Calculated properties

| crystal | space group | system | method | result |
|---|---|---|---|---|
| orthorhombic CuPd₄ | Fmmm | - | PBEsol | compression modulus 197 GPa |
| orthorhombic Co₄TaNb₃Si₄ | Pmm2 | - | PBEsol | formation energy from the elements -0.36 eV/atom |
| cubic Ir₇Ta | Fm-3m | neutral Ta on the Ir site (Ta_{Ir}) (next to 10 Ir and 2 Ta), 32-atom supercell | OFR2 | near-Fermi-level density of states (DOS, window half-width ≈ 0.4 eV) 0.754 states/eV per atom |
| HfSnSe4 | P21/m | sheet, 2 layers | HSE06+D3 | calculated direct band gap 1.751 eV |